Calculated properties

DFT (r2SCAN) gives glassy B0.42Al0.28Ge0.22P0.08O1.69 (remark: a learned potential made the glass) a dielectric constant κ (static) of 5.40.
r2SCAN+rVV10 predicts that amorphous Y66Zr34 oxide (remark: a learned potential made the glass) has a ρ of 5.305 g cm⁻³, a Young modulus of 121 GPa, an average cation coordination number of 6.35, an average bond length of 2.236 angstrom and an energy of formation ΔE_f of -3.79 eV atom⁻¹.
r2SCAN with HSE06's shift predicts that glassy Zr0.58Si0.23Ti0.19O2 (remark: a learned potential made the glass) has a computed Tauc optical gap of 4.56 eV and a n at 633 nm of 2.056.
DFT (r2SCAN) predicts that glassy silicon aluminum zirconium oxynitride (Al/(Si+Al+Zr) = 0.37, Zr/(Si+Al+Zr) = 0.25, N/(N+O) = 0.33) (remark: a learned potential made the glass) has a dielectric constant κ (static) of 11.8.
a learned potential gives amorphous Si39Sr39Ta22 oxide a ρ of 4.563 g cm⁻³, a number density of 66.48 atoms/nm³ and an average cation coordination number of 5.591.
r2SCAN+rVV10 gives glassy In0.93Hf0.07O1.53 (remark: a learned potential made the glass) a ρ of 7.128 g cm⁻³, a Young modulus of 115 GPa, an average cation coordination number of 5.65, an average bond length of 2.159 angstrom and an energy of formation ΔE_f of -1.94 eV atom⁻¹.
r2SCAN+rVV10 gives glassy Sn0.56Mg0.21Ga0.16Zn0.07O1.64 (remark: a learned potential made the glass) a ρ of 5.837 g cm⁻³, a Young modulus of 132 GPa, an average cation coordination number of 5.39, an average bond length of 2.035 angstrom and an energy of formation ΔE_f of -1.98 eV atom⁻¹.
r2SCAN with HSE06's shift gives amorphous Si59Al41 oxynitride with 59% N (remark: a learned potential made the glass) a computed Tauc optical gap of 4.90 eV and a n at 633 nm of 1.878.
DFT (r2SCAN) gives amorphous Si42As22S36 (remark: a learned potential made the glass) a dielectric constant κ (static) of 8.24.
r2SCAN with HSE06's shift gives glassy As0.3Sb0.27Se0.43 (remark: a learned potential made the glass) a n at 1550 nm of 3.607.
r2SCAN+rVV10 predicts that glassy Si0.55Ge0.4Ti0.05O2 (remark: a learned potential made the glass) has a ρ of 2.889 g cm⁻³, a Young modulus of 57.2 GPa, an average cation coordination number of 4.04, an average bond length of 1.684 angstrom and an energy of formation ΔE_f of -2.47 eV atom⁻¹.
DFT (r2SCAN) gives amorphous Zr64Y36 oxynitride with 28% N (remark: a learned potential made the glass) a dielectric constant κ (static) of 22.4.
r2SCAN with HSE06's shift gives amorphous Zn33Sn27Mg21Ge19 oxide (remark: a learned potential made the glass) a n at 633 nm of 1.930.
DFT (r2SCAN) predicts that glassy La0.89Al0.11O1.5 (remark: a learned potential made the glass) has a dielectric constant κ (static) of 25.5.
r2SCAN with HSE06's shift gives amorphous Ge19Se81 (remark: a learned potential made the glass; this method failed a lab check: Tauc gap, between like materials) a computed Tauc optical gap of 1.74 eV.
r2SCAN+rVV10 predicts that glassy Hf0.59Zr0.29Ta0.07Si0.05O2.04 (remark: a learned potential made the glass) has a ρ of 7.886 g cm⁻³, a Young modulus of 137 GPa, an average cation coordination number of 6.28, an average bond length of 2.087 angstrom and an energy of formation ΔE_f of -3.61 eV atom⁻¹.